Computed values

Calculations on the gas-phase reaction ZrCl3(NHiPr) → ZrHCl3 + HN=CMe2 with transition-state theory on ωB97M(2)//PBE0-D3(BJ) (remark: not checked against measurements; the saddle lies below the separated products) yield a base-10 logarithm of the high-pressure limiting rate constant (in s⁻¹) at 200 °C of -5.1, a base-10 logarithm of the high-pressure limiting rate constant (in s⁻¹) at 300 °C of -1.0 and a base-10 logarithm of the high-pressure limiting rate constant (in s⁻¹) at 400 °C of 1.2.
With transition-state theory on PBE0-D3(BJ), we obtain for the gas-phase reaction BH2(CF3) → BH + CHF3 (remark: not checked against measurements) a base-10 logarithm of the high-pressure limiting rate constant (in s⁻¹) at 200 °C of -30.5, a base-10 logarithm of the high-pressure limiting rate constant (in s⁻¹) at 300 °C of -22.8 and a base-10 logarithm of the high-pressure limiting rate constant (in s⁻¹) at 400 °C of -17.4.
With transition-state theory on ωB97M(2)//PBE0-D3(BJ), we obtain for the gas-phase reaction Hf(NHiPr)(NMe2)3 → Hf(NH2)(NMe2)3 + propene (remark: not checked against measurements) a base-10 logarithm of the high-pressure limiting rate constant (in s⁻¹) at 200 °C of -19.1, a base-10 logarithm of the high-pressure limiting rate constant (in s⁻¹) at 300 °C of -13.5 and a base-10 logarithm of the high-pressure limiting rate constant (in s⁻¹) at 400 °C of -9.5.
With transition-state theory on ωB97M(2)//PBE0-D3(BJ), we obtain for the gas-phase reaction AsH2(NCO) → AsH + HNCO (remark: not checked against measurements; the products need a change of spin) a base-10 logarithm of the high-pressure limiting rate constant (in s⁻¹) at 200 °C of -11.0, a base-10 logarithm of the high-pressure limiting rate constant (in s⁻¹) at 300 °C of -6.7 and a base-10 logarithm of the high-pressure limiting rate constant (in s⁻¹) at 400 °C of -3.6.
Calculations on the gas-phase reaction Sc(NMe2)3 → ScH(NMe2)2 + MeN=CH2 with transition-state theory on ωB97M-V//PBE0-D3(BJ) (remark: not checked against measurements; the saddle lies below the separated products) yield a base-10 logarithm of the high-pressure limiting rate constant (in s⁻¹) at 200 °C of -1.7, a base-10 logarithm of the high-pressure limiting rate constant (in s⁻¹) at 300 °C of 2.0 and a base-10 logarithm of the high-pressure limiting rate constant (in s⁻¹) at 400 °C of 4.5.
Calculations on the gas-phase reaction SiH(NMe2)3 → Si(NMe2)2 + HNMe2 with transition-state theory on r²SCAN-D4//PBE0-D3(BJ) (remark: not checked against measurements) yield a base-10 logarithm of the high-pressure limiting rate constant (in s⁻¹) at 200 °C of -17.1, a base-10 logarithm of the high-pressure limiting rate constant (in s⁻¹) at 300 °C of -11.7 and a base-10 logarithm of the high-pressure limiting rate constant (in s⁻¹) at 400 °C of -7.9.
Calculations on the gas-phase reaction Ti(NMe2)3(NiPr2) → TiH(NMe2)3 + iPrN=CMe2 with transition-state theory on ωB97M-V//PBE0-D3(BJ) (remark: not checked against measurements) yield a base-10 logarithm of the high-pressure limiting rate constant (in s⁻¹) at 200 °C of -6.6, a base-10 logarithm of the high-pressure limiting rate constant (in s⁻¹) at 300 °C of -3.1 and a base-10 logarithm of the high-pressure limiting rate constant (in s⁻¹) at 400 °C of -0.7.
Calculations on the gas-phase reaction Cu(NEtMe) → Cu(NHMe) + C2H4 with transition-state theory on CCSD(T)//PBE0-D3(BJ) (remark: not checked against measurements) yield a base-10 logarithm of the high-pressure limiting rate constant (in s⁻¹) at 200 °C of -11.5, a base-10 logarithm of the high-pressure limiting rate constant (in s⁻¹) at 300 °C of -7.2 and a base-10 logarithm of the high-pressure limiting rate constant (in s⁻¹) at 400 °C of -4.1.